compound	symmetry	case	method	result
ScRuC2	P4/nmm, no. 129	on the lattice of ScFeC2	DFT (r2SCAN)	elastic stiffness constant C33 553.6 GPa; elastic stiffness constant C44 77.67 GPa; Poisson's ratio from the Hill-averaged bulk and shear moduli 0.352; longitudinal acoustic velocity (polycrystalline average) 8.425 km s⁻¹; transverse elastic wave velocity in the polycrystal 4.025 km s⁻¹; Debye temperature from elastic wave velocities 618.8 K
Hf2NiAl3	R-3m, no. 166	-	DFT (PBEsol)	elastic stiffness constant C33 270.2 GPa; elastic stiffness constant C44 88.08 GPa; Poisson's ratio from the Hill-averaged bulk and shear moduli 0.229; longitudinal acoustic velocity (polycrystalline average) 5.507 km s⁻¹; transverse elastic wave velocity in the polycrystal 3.264 km s⁻¹; Debye temperature from elastic wave velocities 428.1 K
Ti4CuNi	P4/mmm, no. 123	-	hybrid DFT (HSE06)	elastic stiffness constant C33 169.9 GPa; elastic stiffness constant C44 76.19 GPa; Poisson's ratio from the Hill-averaged bulk and shear moduli 0.317; longitudinal acoustic velocity (polycrystalline average) 6.141 km s⁻¹; transverse elastic wave velocity in the polycrystal 3.180 km s⁻¹; Debye temperature from elastic wave velocities 431.1 K
Cs2PtC6N6	P-31m, no. 162	-	DFT (r2SCAN)	elastic stiffness constant C33 11.63 GPa; elastic stiffness constant C44 5.85 GPa; Poisson's ratio from the Hill-averaged bulk and shear moduli 0.399; longitudinal acoustic velocity (polycrystalline average) 2.479 km s⁻¹; transverse elastic wave velocity in the polycrystal 1.018 km s⁻¹; Debye temperature from elastic wave velocities 115.6 K
Hf2Co	I4/mcm, no. 140	-	DFT (r2SCAN)	elastic stiffness constant C33 237.8 GPa; elastic stiffness constant C44 38.12 GPa; Poisson's ratio from the Hill-averaged bulk and shear moduli 0.382
SrNiCl6	R-3, no. 148	-	hybrid DFT (HSE06)	elastic stiffness constant C33 44.56 GPa; elastic stiffness constant C44 13.42 GPa; Poisson's ratio from the Hill-averaged bulk and shear moduli 0.316; longitudinal acoustic velocity (polycrystalline average) 3.412 km s⁻¹; transverse elastic wave velocity in the polycrystal 1.771 km s⁻¹; Debye temperature from elastic wave velocities 201.7 K
ScPt6Ag	P4/mmm, no. 123	-	hybrid DFT (HSE06)	elastic stiffness constant C33 288.8 GPa; elastic stiffness constant C44 85.29 GPa; Poisson's ratio from the Hill-averaged bulk and shear moduli 0.350; longitudinal acoustic velocity (polycrystalline average) 4.213 km s⁻¹; transverse elastic wave velocity in the polycrystal 2.025 km s⁻¹; Debye temperature from elastic wave velocities 271.3 K
LaPt5As	P4/mmm, no. 123	-	DFT (PBEsol)	elastic stiffness constant C33 256.0 GPa; elastic stiffness constant C44 34.82 GPa; Poisson's ratio from the Hill-averaged bulk and shear moduli 0.395; longitudinal acoustic velocity (polycrystalline average) 3.830 km s⁻¹; transverse elastic wave velocity in the polycrystal 1.599 km s⁻¹; Debye temperature from elastic wave velocities 207.3 K